| Crystal | System | Method | Remark | Result |
|---|---|---|---|---|
| Si(111), with one H on each top Si atom | etch step (*Si)SiH3 + H(g) → *Si• + SiH4(g) (H• breaking the last Si-Si back bond; once the site has reacted with 2 H2), 1.15 nm² cell | r²SCAN+rVV10 | this method missed its lab check on barriers; no saddle was found; semilocal DFT tends to lower or remove radicals' barriers | activation energy from the initial state 0.00 eV |
| α-cristobalite SiO2(101) with 4.9 single silanols per nm² | reaction O-H* + B2H6 → O-B2H5* + H2 (first ligand exchange), 1.63 nm² cell | HSE06-D3(BJ)//r²SCAN+rVV10 | r2SCAN+rVV10 missed its lab check on barriers; a lower path may exist; other bonds change too | activation barrier relative to the adsorbed state 0.96 eV; ETS − E(separated reactants) 0.64 eV; reverse barrier height with respect to the products in their adsorbed state 0.62 eV; max(Ej − Ei) over all states i and later states j of the reaction path, including the desorbed state 0.96 eV |
| a-Si3N4 surface at coverages of 4.3 nm⁻² for F and 4.3 nm⁻² for NH | reaction Ru(tmm)(CO)3 → RuC7H6O3* (in which the surface's Si-N bond parts; Ru(tmm)(CO)3 = tricarbonyl(trimethylenemethane)ruthenium), 1.16 nm² of surface per supercell | optB88-vdW//r²SCAN+rVV10 | r2SCAN+rVV10 missed its lab check on barriers; its edge-sharing tetrahedra may be unusually reactive; one patch of a glass that a learned potential made; the slab has a lower form | activation energy from the adsorbed state 2.01 eV; energy of the transition state with respect to the separated reactants 1.19 eV |
| Cl-terminated Si0.5Ge0.5(001)-(2×1), pseudomorphically strained to Si (−2.0%) | reaction SiH4(g) + Cl* → H* + SiH3Cl(g) (exchange with a surface group; the two bonds swap partners) at a surface Si atom, slab model with a 2.36 nm² lateral cell | ωB97M-V//r²SCAN+rVV10 with a CCSD(T) cluster correction | not checked against measurements; one random arrangement of the alloy | activation barrier relative to the adsorbed state 1.66 eV; ETS − E(separated reactants) 1.51 eV; reverse barrier height with respect to the products in their adsorbed state 1.69 eV; max(Ej − Ei) over all states i and later states j of the reaction path, including the desorbed state 1.66 eV |
| amorphous HfO2 with 6.7 F per nm² | ligand transfer F* + Al(C2H5)3 → C2H5* + AlF(C2H5)2, which hands C2H5 to a top Hf atom (originally bonded to 5 F and 1 O), 1.19 nm² cell | HSE06-D3(BJ)//r²SCAN+rVV10 | r2SCAN+rVV10 missed its lab check on barriers; a higher saddle may lie on the way; a lower path may exist; one patch of a glass that a learned potential made; the barrier may be largely the molecule's release from another site; the surface is metastable, as it has a lower form | activation barrier relative to the adsorbed state 1.06 eV; ETS − E_separated reactants -0.65 eV; energy barrier of the back reaction from the adsorbed products 1.19 eV; largest cumulative energy rise from any state to a later one on the reaction and desorption pathway 1.95 eV |